First-principles data

At the r²SCAN+rVV10 on r²SCAN geometries level, interstitially incorporated Na in amorphous Nb2O5 (charge +1, Fermi level at mid-gap, mean over cells' lowest sites) (remark: not checked against measurements; a learned potential made the glass) shows a solution energy (against bulk Na) of -3.67 eV and a solution energy (against a free Na atom) of -4.80 eV.
At the optB88-vdW//r²SCAN+rVV10 level, the reaction [C4H9O3P]H* + HfI4 → [C4H9O3P]HfI3* + HI at a full inhibitor layer of butylphosphonic acid (bound by BuPO3H2 + OH* → PC4H10O3* + H2O; 3.4 per nm²) on a-SiO2 (4.1 OH/nm²) (1.45 nm² cell) (remark: not checked against measurements; one patch of a glass that a learned potential made; the slab has a lower form) shows a transition-state energy (relative to the separated reactants) of -1.55 eV and an activation barrier (from the adsorbed state) of 0.14 eV.
At the PBE0-D3(BJ) level, the gas-phase reaction Fe(dmap)2 + H2O → Fe(OH)(dmap) + Hdmap (dmap: 1-dimethylamino-2-propoxo) (remark: not checked against measurements; a ground state's spin is unsure) shows a reaction enthalpy at 298 K of 55.5 kJ/mol and a reaction entropy at 298 K and 1 bar of 63 J/(mol K).
According to rev-vdW-DF2, the reaction Ir(PF3)3* → Ir(PF3)2* + PF3* on Si-terminated IrSi(011) (axes b < a < c) (remark: the saddle has no imaginary mode on a rigid slab) has a Ir-P distance in the transition state (breaking bond) of 3.07 Å, a net Bader charge on the adsorbate in the transition state of -0.64 e and a zero-point correction to the forward barrier of -0.02 eV.
At the r²SCAN with half a core hole level, an O atom (neighbours Zn at 1.88 Å (which has 3 O), Ga at 1.97 Å (4 O), Zn at 2.04 Å (4 O), Zn at 2.07 Å (4 O); 2.38 Å from the defect) at an O vacancy (charge +2; the missing O was bonded to 1 Ga and 3 Zn; nearest metals Ga at 2.1 Å, Zn at 2.4 Å, Zn at 2.4 Å, Zn at 2.6 Å and Zn at 2.9 Å) in amorphous In-Ga-Zn oxide (In:Ga:Zn = 1:3:6) (1 eV broadening, energy scale calibrated to ZnO's measured peak) (remark: such values missed their lab check; a learned potential made the glass; includes a lasting rearrangement of the glass) shows an onset of the O K-edge absorption (where the cross-section reaches 0.25 Mb) of 532.44 eV, a centroid of the O K-edge absorption (over 528 to 548 eV) of 538.73 eV, a peak energy of the O K-edge absorption (1st of 2 peaks) of 534.4 eV and a peak energy of the O K-edge absorption (2nd of 2 peaks) of 537.5 eV.
According to HSE06 on r²SCAN+rVV10 geometries, perovskite-phase SrTiO3 with 1 aluminum substituted for titanium and 1 hydrogen interstitial for every 4 formula units (lowest arrangement found, stress-free, space group P1) (remark: not checked against measurements) has a calculated band gap of 3.20 eV.
At the r²SCAN+rVV10 level, cation-codoped polar orthorhombic ZrO2 containing Ba (6.25% of cation sites) and W (6.25% of cation sites) (stress-free, one quasi-random Zr28Ba2W2O64 cell, single domain, axis 1 the long one and 3 along the polarization as counted from fluorite) (remark: functionals disagree widely) shows a clamped-ion piezoelectric constant e33 of 0.59 C/m² and an internal-strain part of the piezoelectric constant e33 of -4.16 C/m².
According to HSE06 on r²SCAN geometries, an In atom (bonded to 5 O; 3.77 Å from the defect) at interstitial H (charge -1; as H on metal; nearest metals In at 1.8 Å, Ga at 2.6 Å, Zn at 2.7 Å, Zn at 2.7 Å and In at 2.7 Å) in amorphous 2:1:1 indium-gallium-zinc oxide (remark: such values missed their lab check, which had only other elements; a learned potential made the glass; usually not the lowest form at this charge; includes a lasting rearrangement of the glass) has a quadrupole coupling C_Q of ¹¹⁵In of 288 MHz.
According to a collision-limit estimate on CCSD(T)//PBE0-D3(BJ), the gas-phase reaction WCl3(NH2)3 → WCl3(NH2)2 + NH2 (remark: not checked against measurements) has a log10 of an upper bound on the high-pressure rate constant in s⁻¹ (200 °C) of -5.2, a log10 of an upper bound on the high-pressure rate constant in s⁻¹ (300 °C) of -1.0 and a log10 of an upper bound on the high-pressure rate constant in s⁻¹ (400 °C) of 1.9.
According to a collision-limit estimate on ωB97M-V//PBE0-D3(BJ), the gas-phase reaction IrI3 → IrI2 + I (remark: not checked against measurements; a ground state's spin is unsure; spin-orbit coupling is treated only roughly) has a log10 of an upper bound on the high-pressure rate constant in s⁻¹ (200 °C) of 0.4, a log10 of an upper bound on the high-pressure rate constant in s⁻¹ (300 °C) of 3.0 and a log10 of an upper bound on the high-pressure rate constant in s⁻¹ (400 °C) of 4.8.
At the rev-vdW-DF2//r²SCAN+rVV10 level, the reaction MoCl5 → MoCl4* + Cl* at a full inhibitor layer of 1-hexyne (bound by BuCCH → C6H9* + ½ H2; 5.9 per nm²), less one molecule per cell, on bare molybdenum(110) (1.54 nm² cell) (remark: not checked against measurements; from a constrained structure, not a true saddle; the inhibitors move aside, over an unknown barrier; the top may be a constrained point on the way into the layer) shows a transition-state energy (relative to the separated reactants) of -0.26 eV.
At the ωB97M-V//ωB97X-D3(BJ) level, the gas-phase dissociation YCl3(NCMe)⁻ → YCl2(NCMe) + Cl⁻ (NCMe: acetonitrile) (remark: not checked against measurements) shows a dissociation energy at 0 K of 2.95 eV.
At the r²SCAN+rVV10 level, the reaction Si-C + H2 → Si-H + H-C of one molecule with one Si-C bond in amorphous SiOCN with 11 at.% H (Si40O40N18C10H14 model) (at the bond with the lowest transition state found) (remark: barely checked against measurements; the glass is a bond-switching model; probably about 0.2 eV too low, to judge by coupled cluster on molecules) shows an activation barrier (from the molecule's lowest state beside the bond) of 1.80 eV.
At the detailed balance with unit sticking on optB88-vdW//rev-vdW-DF2 level, HCOOH* on Cu(111) (remark: the same calculation in rev-vdW-DF2 missed its lab check on binding energies) shows a log10 of the desorption rate constant in s⁻¹ (200 °C) of 11.4, a log10 of the desorption rate constant in s⁻¹ (300 °C) of 12.1 and a log10 of the desorption rate constant in s⁻¹ (400 °C) of 12.6.
According to PBEsol, the band of the antisymmetric Si-H stretch of SiH2 bonded to Ge and Si (one mode per cell) at the reacting site before the step SiH2* → SiH* + H* (bridging neighbouring atoms of two dimers in one row (Si and Ge)) on otherwise pristine 2×1-reconstructed silicon (001) surface (2.4 nm² cell) has a harmonic wavenumber of 2107 cm-1.
According to transition-state theory on rev-vdW-DF2//r²SCAN+rVV10, butanethiol adsorbed on AlN(0001) with three NH2 and one NH3 per four surface Al atoms (1.00 nm² cell, gas at 10 Pa) (remark: not checked against measurements; the polar slab has an unscreened field) has a log10 of the equilibrium fractional coverage by the intact molecule, ignoring reactions (250 °C) of -9.1.